Computed values

We ran PET-MAD-S 1.6 (machine-learned potential) on Al substituting for Pb in La2Pd2Pb in P4/mbm (1 in 6) and found that its substitution energy is 0.51 eV.
We ran DFT (PBEsol) on Mg substituting for Ca in Ca2LaAl9 in R-3m (1 in 8) and found that its substitution energy is 1.03 eV.
We ran PET-OMat-S (machine-learned potential) on In_Ge (4-fold site) in Sc2Ni4GaGe3 in P-4m2 (1 in 12) and found that its substitution energy is 0.93 eV.
When Ti_Hf (site 2 of 3) in Hf3Ta2NbC6 in P3m1 (1 in 9) is calculated with PET-OMAD-S (machine-learned potential), the substitution energy is 0.32 eV.
When S_N in YTaN2 in R-3m (1 in 14) is calculated with MACE-MPA-0 (machine-learned potential), the substitution energy is 1.31 eV.
When Au_Si in TaSi2 in P3212 (1 in 18) is calculated with DFT (r2SCAN), the substitution energy is 1.52 eV.
When Al_Si in Mg2Pd3Si in R-3m (1 in 4) is calculated with PET-OMat-S (machine-learned potential), the substitution energy is -0.04 eV.
When Pd substituting for Sn in Au2AgIn2Sn in P-4m2 (1 in 4) is calculated with PET-OMat-S (machine-learned potential), the substitution energy is 0.09 eV.
When Ga substituting for Nb in 2H-NbS2 in P63/mmc (1 in 8) is calculated with DFT-LDA (remark: doubtful: it includes the strain energy of another functional's geometry), the substitution energy is 4.18 eV.
We ran r2SCAN-L on Pd_Cu in LaCu2Al3 in P6/mmm (1 in 18) (remark: doubtful: it includes the strain energy of another functional's geometry) and found that its substitution energy is -1.20 eV.
When Sn_Nb in TiNbCo6 in P-6m2 (1 in 6) is calculated with r2SCAN+SOC (remark: doubtful: it includes the strain energy of another functional's geometry), the substitution energy is 1.88 eV.
When Sn_Si (site 3 of 4) in GeSi3 in P-4m2 (1 in 24) is calculated with r2SCAN+rVV10, the substitution energy is 0.54 eV.
We ran PET-OMat-S (machine-learned potential) on In_Ga in Zr2GaC in R3m (1 in 7) and found that its substitution energy is 0.22 eV.
When Li substituting for Cu (site 1 of 2) in Cu3SbS4 in Pmn21 (1 in 12) is calculated with hybrid DFT (HSE06), the substitution energy is -1.67 eV.
We ran DFT (PBEsol) on Fe_Cr in CrRh3 in Pm-3m (1 in 8) and found that its substitution energy is 0.23 eV.
We ran DFT-LDA on Bi_Cd in wurtz-stannite Ag2CdGeS4 (1 in 4) (remark: doubtful: it includes the strain energy of another functional's geometry) and found that its substitution energy is 1.78 eV.
When I_Se (site 5 of 5) in Zr2Sn3S5Se5 in P3m1 (1 in 15) is calculated with r2SCAN+D3(BJ)-ATM (remark: doubtful: it includes the strain energy of another functional's geometry), the substitution energy is 0.28 eV.
We ran hybrid DFT (HSE06) on Sn_In in CuIn in P63/mmc (1 in 12) and found that its substitution energy is 0.13 eV.
When Re_Hf in zircon-type HfSiO4 (1 in 8) is calculated with DFT (r2SCAN) (remark: doubtful: it includes the strain energy of another functional's geometry), the substitution energy is 10.53 eV.
When Nb_Ta in Ta2Pd9Te in P4/mmm (1 in 4) is calculated with r2SCAN+D3(BJ), the substitution energy is 0.21 eV.
When Bi_Si in alpha-quartz SiO2 in P3221 (1 in 9) is calculated with DFT-LDA (remark: doubtful: it includes the strain energy of another functional's geometry), the substitution energy is 7.32 eV.
When Zn_Cu in TiAgCu4 in F-43m (1 in 16) is calculated with PET-OMat-S (machine-learned potential), the substitution energy is -0.23 eV.
We ran DFT (PBEsol) on S_O (site 4 of 6) in Ca2AgTeO6 in P1 (1 in 18) (remark: doubtful) and found that its substitution energy is 2.27 eV.
When Al_Sn in Pd6Sn2P in P31m (1 in 12) is calculated with hybrid DFT (HSE06), the substitution energy is -1.03 eV.
We ran vdW-DF on Co_Zn in chalcopyrite ZnSiAs2 in I-42d (1 in 8) (remark: doubtful: it includes the strain energy of another functional's geometry) and found that its substitution energy is 1.44 eV.
When I substituting for Te in Ag2ZnSnS3Te in P1 (1 in 5) is calculated with WC (remark: doubtful: it includes the strain energy of another functional's geometry), the substitution energy is -0.63 eV.
When Ag substituting for Ni in FeNiAu2 in P4mm (1 in 8) is calculated with hybrid DFT (HSE06) (remark: doubtful: it includes the strain energy of another functional's geometry), the substitution energy is 0.46 eV.
We ran r2SCAN+SOC on Mo_Cu in Cu3AsS4 in P-43m (1 in 12) (remark: doubtful: it includes the strain energy of another functional's geometry) and found that its substitution energy is -0.06 eV.
When Na_Sr in Sr6TaO8 in Fm-3m (1 in 12) is calculated with hybrid DFT (HSE06), the substitution energy is -0.10 eV.
When Y_Ba (site 1 of 2) in Ba2ZnO3 in C2/c (1 in 8) is calculated with DFT (PBEsol), the substitution energy is 0.27 eV.
When S_P (site 2 of 2) in Ta5As2P3 in P-6m2 (1 in 9) is calculated with r2SCAN+SOC (remark: doubtful: it includes the strain energy of another functional's geometry), the substitution energy is -0.06 eV.
When In_Sb in SbTe5 in P2/m (1 in 4) is calculated with DFT-LDA (remark: doubtful: it includes the strain energy of another functional's geometry), the substitution energy is -0.53 eV.